DFT results

We ran OFR2 on BaMgN4 [C2] and found that its electronic density of states near the Fermi level (within about 0.4 eV) is 0.538 states/eV per atom.
We ran N12 on Y2RhPt5 [Pbam] and found that its electronic density of states near the Fermi level (within about 0.4 eV) is 0.809 states/eV per atom.
When a neutral O vacancy in Ir2HgO6 [P-31m] (27-atom cell) is calculated with TASK, the electronic density of states near the Fermi level (within about 0.4 eV) is 0.469 states/eV per atom, the spin polarization near the Fermi level is -14.21 %, the net spin magnetisation per cell is 7.474 μ_B and the maximum site-projected spin moment is 1.037 μ_B.
We ran r²SCAN+SOC on a neutral Ca vacancy in tetragonal Ca₂Au₄Ga₃Sn intermetallic [#115] (30-atom cell) and found that its electronic density of states near the Fermi level (within about 0.4 eV) is 0.376 states/eV per atom.
When orthorhombic Ti₆InBi intermetallic [#38] is calculated with BEEF-vdW, the electronic density of states near the Fermi level (within about 0.4 eV) is 1.336 states/eV per atom.
When a neutral Co vacancy in tetragonal Nb₈RhCo₂Sb₄ (niobium rhodium cobalt antimonide) [#121] (30-atom cell) is calculated with hybrid DFT (HSE06), the electronic density of states near the Fermi level (within about 0.4 eV) is 0.527 states/eV per atom.
When trigonal MoSi₅C₆ [#156] is calculated with SCAN+rVV10, the electronic density of states near the Fermi level (within about 0.4 eV) is 0.167 states/eV per atom.
We ran DFT (r2SCAN) on a Ga atom occupying an In lattice site in tetragonal ScAg₂In₄ intermetallic [#123] (1 in 16) and found that its electronic density of states near the Fermi level (within about 0.4 eV) is 0.344 states/eV per atom.
We ran AM05 on HfTi3Mo4C8 [P2/m] and found that its electronic density of states near the Fermi level (within about 0.4 eV) is 0.345 states/eV per atom.
We ran DFT-PBEsol on tetragonal ordered Ta₀.₅Nb₀.₅Se₄ [#89] and found that its electronic density of states near the Fermi level (within about 0.4 eV) is 0.267 states/eV per atom.
We ran DFT-PBEsol on a neutral native H interstitial in orthorhombic ScCoH₃ (scandium cobalt hydride) [#63] (40-atom cell) and found that its electronic density of states near the Fermi level (within about 0.4 eV) is 0.300 states/eV per atom, its spin polarization near the Fermi level is 3.02 %, its net spin magnetisation per cell is 0.699 μ_B and its maximum site-projected spin moment is 0.315 μ_B.
When trigonal TaSnS₃Se [#156] is calculated with HISS+SOC (remark: doubtful), the electronic density of states near the Fermi level (within about 0.4 eV) is 0.231 states/eV per atom.
We ran DFT-PBEsol on a neutral native As interstitial in hexagonal TiNbCAs [#186] (32-atom cell) and found that its electronic density of states near the Fermi level (within about 0.4 eV) is 0.348 states/eV per atom.
When S substituting for N (site 3 of 4) in Ga3Al3N4P2 [P3m1] (1 in 12) is calculated with hybrid DFT (HSE06), the electronic density of states near the Fermi level (within about 0.4 eV) is 0.110 states/eV per atom.
When Mg3La4Ag [P4/mmm] is calculated with DFT (LDA), the electronic density of states near the Fermi level (within about 0.4 eV) is 0.975 states/eV per atom.
We ran DFT (LDA) on a neutral Si-on-Ni antisite in TiNiSi4 [C2/m] (36-atom cell) and found that its electronic density of states near the Fermi level (within about 0.4 eV) is 0.420 states/eV per atom.
When neutral antisite In on the Sn sublattice in orthorhombic SnIn₂GeP₄ [#42] (32-atom cell) is calculated with HISS, the electronic density of states near the Fermi level (within about 0.4 eV) is 0.093 states/eV per atom.
When Pt substituting for Cu in Sc2Cu2In [P4/mbm] (1 in 12) is calculated with DFT (r2SCAN), the electronic density of states near the Fermi level (within about 0.4 eV) is 0.616 states/eV per atom.
When a Tl atom occupying a Sn lattice site in tetragonal SnO (12.5% Tl) is calculated with r²SCAN+rVV10, the electronic density of states near the Fermi level (within about 0.4 eV) is 0.101 states/eV per atom.
When a Co atom occupying a Cu lattice site (next to 6 Cu, 3 Ni and 3 Pt) in rhombohedral PtNi₂Cu₄ intermetallic [#160] (6.25% Co) is calculated with vdW-DF2, the electronic density of states near the Fermi level (within about 0.4 eV) is 0.843 states/eV per atom, the spin polarization near the Fermi level is -19.57 %, the net spin magnetisation per cell is 2.77 μ_B and the maximum site-projected spin moment is 1.543 μ_B.
When a neutral P vacancy (7-fold site) in trigonal Mg₃Cu₂Zn₂P₄ (magnesium copper zinc phosphide) [#164] (33-atom cell) is calculated with DFT-PBEsol, the electronic density of states near the Fermi level (within about 0.4 eV) is 0.164 states/eV per atom.
We ran DFT-PBEsol on a neutral C vacancy (next to 4 Mo and 2 W) in monoclinic WMo₅C₃ (tungsten molybdenum carbide) [#8] (36-atom cell) and found that its electronic density of states near the Fermi level (within about 0.4 eV) is 0.485 states/eV per atom.
When a neutral Zr vacancy (17-fold site) in hexagonal Zr₅Ge₃O [#193] (36-atom cell) is calculated with HSEsol, the electronic density of states near the Fermi level (within about 0.4 eV) is 0.327 states/eV per atom.
When cubic ZrNi₄Ag intermetallic [#216] is calculated with DFT-PBEsol, the electronic density of states near the Fermi level (within about 0.4 eV) is 0.759 states/eV per atom.